DFT results

trigonal Na₂Hf(PO₄)₂ (P3̄) / DFT-r2SCAN / hull distance: 12 meV per atom / E_coh: 5.70 eV atom⁻¹ / ρ: 3.82 g cm⁻³ / ΔHf (incl. SOC): -2.780 eV atom⁻¹
hexagonal CaLaPd₂P₂ (P6₃/mmc) / DFT-r2SCAN / interband ε2 at 0.5 eV: 22 / interband ε2 at 0.75 eV: 17 / interband ε2 at 1 eV: 12 / interband ε2 at 1.25 eV: 10 / interband ε2 at 1.5 eV: 11 / interband ε2 at 2 eV: 9.8